Computed values

Within r²SCAN ΔSCF on r²SCAN+rVV10 geometries, an O atom (in CH5O3Si; bonded to H and O; accepting an H bond from O, donating an H bond to O) of the adsorbed product of the step O-SiH2Me* + O3 → O-SiHMe(OOOH)* (earlier: SiH3Me binds at O-H and loses H as H2) on α-cristobalite SiO2(101) with 4.9 single silanols per nm² (coverage 0.61 per nm²) (remark: its lab check passed, but had no case like this; the product may have lower forms) is found to have an O 1s BE shift from the substrate line (initial-state part only) of 1.55 eV.

An O atom (bonded to O and 2 Hf of the surface) of adsorbed atomic O on bare monoclinic HfO2(-111) (coverage 0.76 per nm²) was studied in r²SCAN ΔSCF on r²SCAN+rVV10 geometries (remark: not checked against measurements), where its O 1s binding-energy shift excluding final-state relaxation, relative to O coordinated to 2 H in gaseous H2O equals 1.97 eV.

A surface O atom (bonded to H and 2 La; accepting an H bond from N; 0.1 Å above the adsorbate-free surface's top heavy atom) beside intact adsorbed aniline on (0001)-oriented hexagonal La2O3 with a hydroxylated surface carrying 10.0 OH sites per nm² (surface coverage 0.83 nm⁻²) was studied in r²SCAN ΔSCF on r²SCAN+rVV10 geometries (remark: its lab check passed, but had no case like this; one of several forms of this termination; the surface is metastable, as it has a lower form; the substrate's O line converged slowly; a bond of the surface opens), where its O 1s BE shift from the substrate line (initial-state part only) equals 1.02 eV.

An O atom (in C4H10AlO4; bonded to O and C) of the adsorbed product of the step O-AlMe(OiPr)* + O3 → O-AlMe(OCMe2-OOOH)* (earlier: AlMe2(OiPr) monomer binds at O-H and loses Me as CH4) on (0001)-oriented α-Al2O3 with its surface hydroxylated to 15.3 bridging OH per nm² (surface coverage 0.73 nm⁻²) was studied in r²SCAN ΔSCF on r²SCAN+rVV10 geometries (remark: its lab check passed, but had no case like this; the product may have lower forms), where its O 1s BE shift from the substrate line (initial-state part only) equals 3.00 eV.